orthorhombic IrY3 (010) (Pnma), 13.8 Å thick film; HSE06; work function φ: 2.83 eV